Computed values

Compound & Space group & System & Functional & Result & measured \\
\hline
(10-10) Sc2Ni3Si surface & P6_3/mmc, hexagonal & slab thickness = 8.6 Å & DFT-PBEsol & DOS within ~0.2 eV of E_F 0.811 states/eV per atom & - \\
Nb4W3 & - & (0001) thin film, thickness ≈ 13 Å, indexed as {111} in the underlying cubic cell, V substituted for the outermost W & DFT-PBEsol & DOS within ~0.2 eV of E_F 0.898 states/eV per atom; degree of spin polarisation around E_F 1.99 %; maximum atom-resolved spin moment 0.765 μB & - \\
L12 MnNi3 & - & - & HISS & DOS within ~0.2 eV of E_F 0.223 states/eV per atom; degree of spin polarisation around E_F -18.28 %; maximum atom-resolved spin moment 3.961 μB & ordered moment = 3.2 μB (for Mn, ordered alloy) \\
(001) LaZnAl surface & C2/m, monoclinic & slab thickness = 10.9 Å & DFT-r2SCAN & DOS within ~0.2 eV of E_F 0.538 states/eV per atom & - \\
(101) Zr4NiGa surface & P4/mcc, tetragonal & slab thickness = 8.2 Å & DFT-PBEsol & DOS within ~0.2 eV of E_F 1.086 states/eV per atom & - \\
Ti2RuSi2 & P4/mbm, tetragonal & - & DFT-r2SCAN & DOS within ~0.2 eV of E_F 0.552 states/eV per atom & - \\
V2Ru & P-3m1 & (10-10) surface, 10.9 Å film & DFT-HSE06 & DOS within ~0.2 eV of E_F 0.548 states/eV per atom & - \\
LaAu2Ag2 & I4/mmm & - & N12 & DOS within ~0.2 eV of E_F 0.449 states/eV per atom & - \\
SrAuAs & P-6m2 & - & optPBE-vdW & DOS within ~0.2 eV of E_F 0.133 states/eV per atom & - \\
LaZnSi & P63/mmc & (11-20) surface, 6.3 Å film & DFT-PBEsol & DOS within ~0.2 eV of E_F 0.656 states/eV per atom & - \\
(100) Ni2InSn2 surface & Pmmn, orthorhombic & slab thickness = 4.4 Å & DFT-HSE06 & DOS within ~0.2 eV of E_F 0.478 states/eV per atom & - \\
Pd7CuAs2 & I4/mmm & (100) surface, 7.9 Å film & DFT-HSE06 & DOS within ~0.2 eV of E_F 0.382 states/eV per atom & - \\
(010) Ir2Rh3 surface & P2_1/m, monoclinic & slab thickness = 3.8 Å & DFT-r2SCAN & DOS within ~0.2 eV of E_F 1.926 states/eV per atom & - \\
(001) Ru3Rh2CoAl6 surface & Immm, orthorhombic & slab thickness = 12.5 Å & DFT-HSE06 & DOS within ~0.2 eV of E_F 0.260 states/eV per atom & - \\
(100) WPt3 surface & Pmmn, orthorhombic & slab thickness = 6.8 Å & MS-PBEl & DOS within ~0.2 eV of E_F 0.726 states/eV per atom & - \\
Sr4Mg3 & I4/mmm, tetragonal & - & r2SCAN+D3(BJ)-ATM+SOC & DOS within ~0.2 eV of E_F 0.868 states/eV per atom & - \\